Calculated properties

Calculations on ordered Mg0.5Cd0.5Te (I-42d) with r2SCAN and r2SCAN+rVV10 (remark: signs depend on the cell's orientation) yield an electrons' part of the Pockels coefficient (r63) of -3.15 pm/V and an electrons' part of the Pockels coefficient (r41) of -3.14 pm/V. With r2SCAN+rVV10, we obtain for Al2 S1 Se2 (I4_1md) (temperature: 600 K) a frequency below which heat is carried in 100 nm grains (50%) of 41 cm-1 and a frequency below which heat is carried in 100 nm grains (90%) of 168 cm-1. With r2SCAN, we obtain for orthorhombic MgSnN2 (temperature: 300 K) a lattice thermal conductivity within one 100 nm grain (a) of 12 W/(m K), a lattice thermal conductivity within one 100 nm grain (b) of 12 W/(m K) and a lattice thermal conductivity within one 100 nm grain (c) of 15 W/(m K). With r2SCAN, we obtain for InMo3Se3 (P63/m) a mean phonon frequency (In) of 35 cm-1, a mean phonon frequency (Mo) of 221 cm-1 and a mean phonon frequency (Se) of 141 cm-1. With r2SCAN, we obtain for the inner-shell 1s electrons of Li atoms in Ba1 Li2 Mg2 Si2 (R-3m) (reference: lithium, in space group 229) a binding energy from the Fermi level of 54.58 eV, a binding energy shift of -0.12 eV, an initial state part of the shift of -0.68 eV and a screening part of the shift of 0.56 eV. With r2SCAN, we obtain for Ag1 Cu1 Ga2 O4 (P-6m2) (temperature: 600 K) a lattice thermal conductivity within one 100 nm grain (a) of 6.6 W/(m K), a lattice thermal conductivity within one 100 nm grain (b) of 6.6 W/(m K) and a lattice thermal conductivity within one 100 nm grain (c) of 7.7 W/(m K). Measurements on La1 Nb1 O4 (fergusonite, C2/c) find a refractive index of 2.187 (single crystal, greatest principal value). Calculations on La1 Nb1 O4 (I4_1/a) with HSE06 yield an electronic permittivity of 4.06, a refractive index of 2.01, a birefringence of 0.043, a reflectance below the gap of 0.113 and an electronic polarisability of 10.2 Å³ per formula unit. Calculations on holes in Bi1 O4 Y1 (P2/c) with HSE06+SOC yield a highest power factor over relaxation time (300 K) of 8.8 ×10¹⁰ W/(m K² s), a highest power factor over relaxation time (600 K) of 17 ×10¹⁰ W/(m K² s) and a highest power factor over relaxation time (900 K) of 26 ×10¹⁰ W/(m K² s).